vdW-DF2 predicts that CrIr$_3$ (space group #221) has a calculated band gap of 0.0 eV.
GGA-PBEsol predicts that Al$_2$ScPd$_2$ (space group #12) has a resistivity at 300 K of 38 μΩ cm.